First-principles data

compound; symmetry; theory; bulk modulus B_0 [GPa]
HfCeGeO6; P312; r2SCAN; 180